The reaction Zn(C2H5)2(g) + H* → ZnC2H5* + C2H6(g) (exchange with a surface group; the molecule's C atom bonds to the surface group's H atom, and the rest of the molecule stays on the surface) at a surface P atom on (001)-oriented In0.5Ga0.5P (2×2 surface, H-covered) (H coverage of one per dimer, A = 1.28 nm²) was studied in r2SCAN+rVV10 (remark: its k-points omit Γ, so the gap may be too wide; one random arrangement of the alloy), where its highest occupied level of the slab relative to the vacuum level before the reaction equals -5.09 eV, its slab LUMO energy relative to vacuum before the reaction step equals -3.35 eV and its E_HOMO − E_vac of the slab after the reaction step with any gaseous product removed equals -4.84 eV.